{"compound": "tetragonal CaAgZn₃", "space_group": "I4mm", "method": "r²SCAN", "Bader partial charge averaged over Ca sites [e]": 1.42, "Bader partial charge averaged over Ag sites [e]": -0.83, "Bader partial charge averaged over Zn sites [e]": -0.20}
{"compound": "monoclinic Tl₅PaS₅", "space_group": "C2/m", "method": "r²SCAN+rVV10", "Bader partial charge averaged over Tl sites [e]": 0.56, "Bader partial charge averaged over Pa sites [e]": 2.31, "Bader partial charge averaged over S sites [e]": -1.03}
{"compound": "rhombohedral CaLa₂Ni₈Pt", "space_group": "R-3m", "method": "r²SCAN", "Bader partial charge averaged over Ca sites [e]": 1.35, "Bader partial charge averaged over La sites [e]": 1.29, "Bader partial charge averaged over Ni sites [e]": -0.34, "Bader partial charge averaged over Pt sites [e]": -1.21}
{"compound": "MnNi7", "space_group": "Fm-3m", "method": "r²SCAN", "Bader partial charge averaged over Mn sites [e]": 0.67, "Bader partial charge averaged over Ni sites [e]": -0.10}
{"compound": "orthorhombic CsHgZnF₆", "space_group": "Imma", "method": "r²SCAN", "Bader partial charge averaged over Cs sites [e]": 0.95, "Bader partial charge averaged over Hg sites [e]": 1.52, "Bader partial charge averaged over Zn sites [e]": 1.62, "Bader partial charge averaged over F sites [e]": -0.68}
{"compound": "hexagonal Sr₅Al₅Bi", "space_group": "P-6m2", "method": "r²SCAN", "Bader partial charge averaged over Sr sites [e]": 1.25, "Bader partial charge averaged over Al sites [e]": -0.83, "Bader partial charge averaged over Bi sites [e]": -2.06}
{"compound": "orthorhombic Hf₃Pd₂N", "space_group": "Cmmm", "method": "r²SCAN", "Bader partial charge averaged over Hf sites [e]": 1.52, "Bader partial charge averaged over Pd sites [e]": -1.29, "Bader partial charge averaged over N sites [e]": -1.98}
{"compound": "HfNi5P2", "space_group": "Immm", "method": "r²SCAN", "Bader partial charge averaged over Hf sites [e]": 1.84, "Bader partial charge averaged over Ni sites [e]": -0.09, "Bader partial charge averaged over P sites [e]": -0.70}